formula  space group  case  functional  defect formation energy [eV]
ScTaC2  Pmmn, orthorhombic  neutral Ta monovacancy, 32-site supercell, all Δμ = 0 relative to the elemental phases  r2SCAN meta-GGA  9.6